r²SCAN's bands fitted to HSE06's (with spin-orbit coupling) predicts that Cu2BeGeTe4 (I-4, tetragonal) has an E_g of the adopted band structure in HSE06 with spin-orbit interaction of 0.70 eV.